Simulation summary

Formula	Space group	Case	Theory	Remark	Isotropic part of the ²⁹Si hyperfine tensor [MHz]	Axial component b of the ²⁹Si hyperfine tensor (A∥ = a + 2b) [MHz]
diamond cubic Si	-	Os in an interstitial position, charge 0, spin 1, about Td symmetry, nucleus: Si with 4 Si at 2.35 to 2.36 Å, 5.95 Å from the atom with the most spin, mean of 12 alike	r²SCAN on HSE06 geometries	the isotropic part lacks core polarization	-4.59	-0.43
4H-SiC	P63mc	Mg on Si's site next to a vacancy of C, 4H polytype, charge -1, spin 1/2, on the hexagonal site of C and the quasi-cubic site of Si, about Cs symmetry, nucleus: Si with 4 C at 1.88 to 1.89 Å, 3.03 Å from the atom with the most spin, mean of 2 alike	DD-PBE0 on HSE06 geometries	the isotropic part lacks core polarization	-22.3	-1.94